Compound, Symmetry, System, Functional, Remark, "Effective activation energy at 300 °C of diffusion by the Au vacancy, formation plus migration (across (001)) [eV]", "Effective activation energy at 300 °C of diffusion by the Al antisite-vacancy pair, formation plus migration (across (001)) [eV]", "Effective activation energy at 300 °C of diffusion by the Au antisite-vacancy pair, formation plus migration (across (001)) [eV]", "Effective activation energy at 300 °C of diffusion by the divacancy, formation plus migration (across (001)) [eV]", "Effective activation energy at 300 °C of diffusion by the Al interstitial, formation plus migration (across (001)) [eV]"
monoclinic AuAl, #11, "Au-rich by 0.2 at.%, β = 92°", PBEsol + dilute-defect thermodynamics, the same calculation in r2SCAN missed its lab check on diffusion in compounds; a lower path may exist, 2.72, 4.55, 1.41, 2.44, 3.29